First-principles data

formula  space group  system  method  remark  result
(001)-oriented SrMoO₃/P4mm-BaTiO₃/SrMoO₃ heterostructure with MoO₂-terminated electrodes under short-circuit boundary conditions  -  17 cation planes thick, ending in BaO, cubic perovskite SrMoO3 strained to fit the film, abrupt single-domain model, at the interface that the polarization points away from  r2SCAN+rVV10  not checked against measurements  areal density of contacts from the film's Ba to the electrode's Mo 25.4 per nm²; shortest length of contacts from the film's Ba to the electrode's Mo 3.51 Å; mean length of contacts from the film's Ba to the electrode's Mo 3.51 Å; areal density of contacts from the film's Ba to the electrode's Sr 6.4 per nm²; shortest length of contacts from the film's Ba to the electrode's Sr 4.07 Å; mean length of contacts from the film's Ba to the electrode's Sr 4.07 Å
surface step CH₃NC(CH₃)NCH* + O* → CH₃NC(CH₃)NC* + OH* on the (111) face of nickel  -  -  RPBE//rev-vdW-DF2  -  activation barrier from the separately adsorbed reactants 1.39 eV
single interstitial V atom in a-SiO₂  -  E_F at midgap  HSE06 on r2SCAN geometries  not checked against measurements; a learned potential made the glass  most stable charge state 2 e
anatase TiO2 with 3 Ga for Ti and 1 interstitial Ga in 16 formula units  -  lowest arrangement found, stress-free  HSE06 on r2SCAN+rVV10 geometries  the same calculation in r2SCAN+rVV10 missed its lab check; the rutile cell can't hold a distortion that may lower it; these methods wrongly put other TiO2 phases below rutile  energy relative to the rutile phase -30.0 meV per formula unit
second transition state in the aqueous cleavage of the Si-N bond of Si(NH2)2F-NHSiH3 (a cluster model of silicon nitride) by acid hydrolysis with H3O⁺  -  2 further explicit waters, etchant at 1 mol/L, associative path; at this point: 3 H transfers  B3LYP-D4/C-PCM  -  Si-N distance (bond to the leaving group) 1.723 Å; magnitude of the imaginary frequency 681 cm-1
fluorite calcium fluoride  -  sodium diffusing interstitially, path: the lowest for long-range travel, charge +1  r2SCAN  not checked against measurements  lowest principal value of the saddle's elastic dipole less the ground state's orientation average (positive if it expands the crystal) 2.6 eV; middle principal value of the saddle's elastic dipole less the ground state's orientation average (positive if it expands the crystal) 3.9 eV; highest principal value of the saddle's elastic dipole less the ground state's orientation average (positive if it expands the crystal) 9.5 eV
the aqueous cleavage of the Si-O bond of Si(OH)2F-OSi(OH)3 (a cluster model of SiO2) by F⁻ with NH4⁺  -  3 further explicit waters, etchant at 1 mol/L, its parts already together, associative path  PBE0-D3(BJ)/SMD//B3LYP-D4  this method missed its lab check  Gibbs energy barrier at 25 °C (largest rise from the reactants or any minimum reached first) 60.3 kJ/mol; log10 of the Eyring rate per bond in s⁻¹ (25 °C, 1 mol/L of preassociated etchant) 2.2
dissociation of cyclo[CH(SiCl₂)CHCHCHCH]* into cyclo[CH(SiCl)CHCHCHCH]* and Cl* on the Si-terminated IrSi(011) surface (axes b < a < c)  -  -  r2SCAN+rVV10//rev-vdW-DF2  the same calculation in rev-vdW-DF2 missed its lab check  activation barrier from the adsorbed reactant 0.42 eV
hydrogen interstitial close to the amorphous ZrO₂/amorphous Al₂O₃ interface  -  0.6 Å from interface 1 in a-Al₂O₃, bonded to 1 O for q = +1 and to 2 Zr for q = -1  HSE06  one site in one model  net spin moment (charge state +1) 0.00 μB; length of the H atom's shortest bond, to O (charge state +1) 0.964 Å; intrinsic atomic orbital (IAO) charge of the H atom (charge state +1) 0.38 e
amorphous Al₂O₃ with 7.2×10¹⁴ F atoms/cm²  -  reaction Al* + 3 F* + SiBr4(g) → Al vacancy + AlF2Br(g) + SiFBr3(g) at a top Al atom (originally bonded to 2 O and 2 F), surface unit cell of 1.11 nm²  rev-vdW-DF2//r2SCAN+rVV10  r2SCAN+rVV10 missed its lab check on which materials etch; one patch of a glass that a learned potential made; the surface is metastable, as it has a lower form  overall reaction energy per atom removed 2.52 eV
the gas-phase dissociation MoF2Cl4⁻ → MoFCl4 + F⁻  -  -  ωB97M-V//ωB97X-D3(BJ)  not checked against measurements; far from the other functionals  dissociation energy at 0 K 4.53 eV
bare monoclinic HfO2(-111)  -  etch step NF3(g) → F (on 1 Hf) + NF2 (on 1 Hf) (NF3 breaking its N-F bond), 1.31 nm² cell  RPBE//r2SCAN+rVV10  not checked against measurements  activation barrier (from the adsorbed state) 0.36 eV; transition-state energy (relative to the separated reactants) 0.55 eV; overall barrier (largest rise from any state to a later one) 0.55 eV
Al3Li  Pm-3m  Al on Li's site paired with one Li vacancy  RPBE  the same calculation in r2SCAN missed its lab check on diffusion in compounds  migration barrier 1.12 eV; activation energy of diffusion, formation plus migration (stoichiometric crystal at 300 °C) 1.92 eV; migration barrier counted from the lowest metastable state on its path 0.74 eV
O2 on Se's site in free-standing monolayer 1T-SnSe2  -  -  r2SCAN+rVV10  a lower bound, as the guest's own compounds aren't counted; not checked against measurements  formation energy when neutral (Sn-rich, with O from O2 gas) -3.00 eV; formation energy when neutral (Se-rich, with O from O2 gas) -2.45 eV
Zr2Ni7  C2/m  r2SCAN structure, axes a < c < b  r2SCAN with spin–orbit coupling  -  product ρλ of resistivity and mean free path (constant mean free path, from the conductivity's mean over directions) 13.2 ×10⁻¹⁶ Ω m²
Mo3Si  Pm-3n  O migration by the interstitial mechanism, under 1 bar each of H2O and H2, as if the solution stayed dilute and no compound formed  r2SCAN+rVV10 + harmonic transition-state theory on rescaled r2SCAN geometries and vibrations  not checked against measurements  log10 of the permeability in atoms/(m s) (100 °C) -29.4; log10 of the permeability in atoms/(m s) (400 °C) -7.2; log10 of the permeability in atoms/(m s) (800 °C) 3.3
C11b MoSi2(110) / CsCl-type IrAl(110) junction  -  stacking from bottom to top, 8:11 coincidence cell, strain ≤ 2%, close-packed rows rotated by 13° from one crystal to the next  PBEsol  the same calculation in r2SCAN missed its lab check; an idealized interface  work of adhesion (between the lower MoSi2 and the upper IrAl) 3.18 J/m²
ligand redistribution SiHCl₃(g) + SiH₃N(CH₃)₂(g) → SiCl₃N(CH₃)₂(g) + SiH₄(g)  -  -  transition-state theory with Eckart tunneling on PW6B95-D3(BJ)//ωB97X-D3(BJ)  not checked against measurements; part of the path wasn't followed, so the barrier may be higher  log10 of the rate constant in cm³ molecule⁻¹ s⁻¹ (100 °C, high-pressure limit) -26.8; log10 of the rate constant in cm³ molecule⁻¹ s⁻¹ (200 °C, high-pressure limit) -24.5; log10 of the rate constant in cm³ molecule⁻¹ s⁻¹ (300 °C, high-pressure limit) -23.0; log10 of the rate constant in cm³ molecule⁻¹ s⁻¹ (400 °C, high-pressure limit) -21.9
bare TiN(100)  -  reaction Ru(tmm)(CO)3 → Ru(tmm)(CO)2* + CO* (Ru(tmm)(CO)3 = tricarbonyl(trimethylenemethane)ruthenium) at a full inhibitor layer of CF3COOH (bound by CF3COOH → C2O2F3* + ½ H2; 5.6 per nm²), 1.78 nm² cell  r2SCAN+rVV10  not checked against measurements; from a constrained structure, not a true saddle  transition-state energy (relative to the separated reactants) 5.38 eV; shift of the transition-state energy by the inhibitor (inhibited less uninhibited surface, each at its best site) 6.15 eV
Cl adatom on Ru(0001)  -  -  PBEsol  the same calculation in r2SCAN+rVV10 missed its lab check on barriers  hopping diffusion barrier in the easiest direction 0.250 eV
splitting of chemisorbed SiI₂CH₃ into adsorbed SiICH₃ and an iodine adatom on Si-terminated NbSi₂(10-12)  -  -  harmonic transition-state theory on optB88-vdW//rev-vdW-DF2  the same calculation in rev-vdW-DF2 missed its lab check on barriers  log10 of the forward rate constant in s⁻¹ (200 °C) 11.6; log10 of the forward rate constant in s⁻¹ (300 °C) 11.8; log10 of the forward rate constant in s⁻¹ (400 °C) 11.9; log10 of the backward rate constant in s⁻¹ (300 °C, per site at unit coverages) 7.8
rutile TiO2 with 1 C for Ti in 8 formula units  -  stress-free, space group Cm, the ideal rutile cell's axes a ≤ b  PBEsol  not checked against measurements; undoped rutile TiO2 comes out much too soft; includes local shifts around the defects  mean polar displacement of Ti along a 0.046 Å; mean polar displacement of Ti along b 0.011 Å; mean polar displacement of Ti along c 0.000 Å
a-InGaZnO (In:Ga:Zn = 1:2:1)  -  Ga atom (bonded to 4 O at 1.81 to 1.92 Å) (the highest in coupling of 3 such), pristine, quenched model 2  HSE06 on r2SCAN geometries  such values missed their lab check; a learned potential made the glass  quadrupole coupling C_Q of ⁷¹Ga 19.0 MHz
gas-phase reaction TaO(NEt2)3 → TaO(NEt2)2 + NEt2  -  -  PBE0-D3(BJ)  -  Ta-N distance to the leaving ligand in the reactant 1.994 Å; total Wiberg-Mayer bond order to the leaving ligand 0.95; relaxed force constant of the bond that breaks 332 N/m; Bader charge on the leaving ligand in the reactant -0.53 e; electronic dissociation energy to unrelaxed fragments 416 kJ/mol
(101)-oriented α-cristobalite SiO₂ with a single-silanol surface concentration of 4.9 × 10¹⁴ cm⁻²  -  O atom (in C2H6AlO3; bonded to H and O; donating an H bond to O) of the adsorbed product of the step O-AlMe2* + O3 → O-AlMe(CH2-OOOH)* (earlier: AlMe3 monomer binds at O-H and loses Me as CH4), θ = 0.61 nm⁻²  PBEsol ΔSCF on r2SCAN+rVV10 geometries  not checked against measurements; the product may have lower forms; less sure, as electrons probably drifted into a level that the hole pulls down  core-level O 1s binding-energy shift (relative to O bonded to O in gaseous O3) -2.89 eV
AlEt3 adsorbed on β-Si3N4(0001) with 6.0 NH2 and 6.0 NH per nm²  -  coverage 0.67 × 10¹⁴ cm⁻², molecular state  r2SCAN+rVV10  -  deformation energy of the surface 0.40 eV; deformation energy of the adsorbate 0.45 eV; interaction energy of the deformed adsorbate and surface -2.47 eV; nonlocal dispersion term of the adsorption energy -0.47 eV
(111)-oriented CoSi₂ with a bare surface ending in the atomic planes Si, Co, Si  -  C atom (in C4CoO4; bonded to O and Co; C-O 1.14 Å, C-Co 1.78 Å; one of 4 alike) of reacted Co2(CO)8 (split into 2 × C4CoO4 (on Co and Si)), θ = 0.91 nm⁻²  r2SCAN+rVV10  other products may be lower  height above the adsorbate-free surface's top heavy atom 3.5 Å
Ge-Ge bond cleavage by F⁻ in the germanium cluster model GeHF₂-GeH₃ in water  -  extra explicit waters: 3, etchant: 1 M, mechanism: associative  PBE0-D3(BJ)/SMD//B3LYP-D4  this method missed its lab check  Gibbs energy of the fourth transition state relative to the separated reactants (H transfer, 25 °C) 114.5 kJ/mol; Gibbs energy of the product complex relative to the separated reactants (25 °C) 7.6 kJ/mol
SiCl₃CH₂CHCH₂(ads) → SiCl₂CH₂CHCH₂(ads) + Cl(ads) on Si-terminated PtSi(011) (axes b < a < c)  -  -  rev-vdW-DF2  this method missed its lab check  activation barrier from the adsorbed reactant 0.93 eV; energy of the transition state relative to the gas-phase reactant -0.86 eV
splitting of chemisorbed MoO₂Cl₂ into adsorbed MoOCl₂ and an oxygen adatom on Si-terminated Mo₅Si₃(110)  -  -  optB88-vdW//rev-vdW-DF2  the same calculation in rev-vdW-DF2 missed its lab check; the saddle has no imaginary mode on a rigid slab; the barrier may be too low, as DFT didn't follow the whole path; it probably has a faster way to split  activation barrier from the adsorbed reactant 0.18 eV; energy of the transition state relative to the gas-phase reactant -2.38 eV
F⁻-induced Ta–N scission under aqueous conditions in the TaO(OH)₂-NHTaO(OH)₂ cluster model of an oxidized tantalum nitride surface  -  pathway with the entering group first bound to the metal, at 1 M etchant with 3 more explicit waters  ωB97M-V/SMD//B3LYP-D4  this method missed its lab check; includes the metal's uptake of water; the metal may hold too few waters; forms with a further bridge, which can be much lower, were left out  Gibbs energy of the reactant complex relative to the separated reactants (25 °C) -71.9 kJ/mol; Gibbs energy of the first transition state relative to the separated reactants (Ta-F forms and H transfer, 25 °C) -60.0 kJ/mol; Gibbs energy of the intermediate relative to the separated reactants (with the bond whole and a new group other than water on the metal, 25 °C) -148.6 kJ/mol; Gibbs energy of the second transition state relative to the separated reactants (Ta-N breaks, 25 °C) -99.0 kJ/mol; Gibbs energy of the product complex relative to the separated reactants (25 °C) -167.8 kJ/mol
amorphous-phase InGaZnO₄  -  O atom (bonded to 2 Ga and 1 Zn; 3.69 Å from the defect) at interstitial H (charge -1; as a hydroxyl; nearest metals Ga at 2.6 Å, Zn at 2.6 Å, Zn at 2.7 Å, In at 3.0 Å and Ga at 3.2 Å)  r2SCAN  not checked against measurements; a learned potential made the glass; it may ionize in a larger cell; metals trap two of the electrons, and in HSE06 such forms are almost never as stable as charge +1; includes a lasting rearrangement of the glass; without the cell's charged background, about 0.2 eV higher per unit of positive charge; with the core hole its sign may differ  initial-state O 1s binding-energy shift (relative to its element's mean in the defect-free film) 0.20 eV; initial-state O 1s binding-energy shift (relative to the same atom without the defect) 0.12 eV